formula; space group; case; theory; result
Rh₄NiAuZn₆; I4/mmm; -; MACE-MPA-0 (machine-learned potential); lowest q = 0 optical phonon frequency ν_opt (minus sign if imaginary) 58.65 cm⁻¹
Y₂CrMoCSi₂; Cm; -; r²SCAN; formation energy per atom -0.63 eV/atom
CO2; Pa-3; at 1.5 GPa; HSE06+D3; computed direct gap Eg,dir 8.727 eV
MgCl2; -; sheet, -0.5% biaxial strain in its plane; HSE06; computed band gap 7.51 eV